Simulation summary

formula; symmetry; case; functional; remark; result
aqueous oxidation of the Si-H bond of Si(SiH3)(CH3)(OH)-H (a cluster model of silicon with carbon) by H2O2; -; multistep oxidation in 1 M etchant with 3 extra explicit solvent waters; ωB97M-V/C-PCM//B3LYP-D4; "this method missed its lab check; in ωB97M-V/SMD it lies below a neighboring minimum, so is no barrier from that side"; Gibbs energy change at 25 °C on going from the separated reactants to transition state 1 (Si-O formation accompanied by 2 H transfers) 96.6 kJ mol⁻¹
elementary step Mo(NH₂)F₃* → MoF₃* + NH₂* on the Mo/N termination of β-Mo₂N(001); -; -; harmonic transition-state theory on rev-vdW-DF2; this method missed its lab check on barriers; "log10 of the forward rate constant in s⁻¹ at 200 °C 1.0; log10 of the forward rate constant in s⁻¹ at 300 °C 3.2; log10 of the forward rate constant in s⁻¹ at 400 °C 4.8; log₁₀(k_−1/s⁻¹), reverse step, per site with θ = 1 for each reacting adsorbate, T = 300 °C 8.7"
tetragonal titanium trialuminide; I4/mmm; Co_{Ti} defect, element-rich limits at μi = μi(pure element) or where a vacancy formation energy reaches zero, other compounds neglected; RPBE on r2SCAN geometries; not checked against measurements; "Co impurity formation energy in the Ti-rich limit, referenced to bulk Co 1.25 eV; Co impurity formation energy in the Al-rich limit, referenced to bulk Co -0.30 eV"
gas-phase dissociative electron attachment e⁻ + InMe2(NCO) → InMe2⁻ + NCO; -; -; CCSD(T)//ωB97X-D3(BJ); not checked against measurements; Eth (thermochemical, 0 K) 2.92 eV
an O vacancy near the interface of SiO2 on Si3N4; -; 2.6 Å into the amorphous SiO2 from interface 2, at a site bonded to 2 Si; HSE06; one site in one model; "total spin moment in charge state +1 1 Bohr magnetons; d(Si–Si), shortest across the vacancy in the +1 charge state 3.45 Å; highest Hirshfeld atomic spin density, on Si, q = +1 0.65 Bohr magnetons"
4H-SiC; P63mc; vacancy of Si next to interstitial F, 4H polytype, charge -2, spin 1/2, on the quasi-cubic site of Si, about Cs symmetry, nucleus: C with 4 Si at 1.87 to 1.90 Å, 2.94 Å from the atom with the most spin, mean of 2 alike; DD-PBE0 on HSE06 geometries; -; "isotropic ¹³C hyperfine coupling constant 5.60 MHz; anisotropic ¹³C HFC A_aniso (A∥ = A_iso + 2A_aniso) 1.49 MHz; site spin magnetisation (Voronoi-cell integration) 0.010 electrons"
amorphous In₃GaZn₂O₈ capped with amorphous HfO₂; -; "added Ag atom (bonded to 3 O at 2.18 to 2.35 Å and 1 Zn at 2.59 Å; 0.5 Å into the amorphous In3GaZn2O8 from the interface) at interstitial Ag (charge +1; 0.5 Å into the amorphous In3GaZn2O8 from the interface) in a stack"; r2SCAN ΔSCF on HSE06 geometries; "atoms' shifts narrowly missed their lab check; one small model of the interface; includes a wider rearrangement of the stack; atoms move off their sites"; Ag 3d BE shift with respect to AgCl vapour (energy zero: a-In₃GaZn₂O₈ valence band maximum for the solid, vacuum level for the vapour) -9.46 eV
BPSG with an atomic ratio B:P:Si = 3:2:14 (modeled as Si₂₈B₆P₄O₇₅); -; reaction P-O + H2O → P-OH + H-O of one molecule with one P-O bond, at one 1.58 Å bond picked for a low product, with the attacked P bonded to 4 O, and the leaving O to 1 P and 1 Si at an angle of 122° to the bond, with the molecule beside it, before it reacts; r2SCAN+rVV10; the glass is a bond-switching model; "r(P_attacked–O_leaving) 1.58 Å; distance between the attacked P and the O of the molecule 3.66 Å; separation between the incoming molecule's O and the transferred H 0.97 Å; d(O_leaving–H_transferred) 3.47 Å"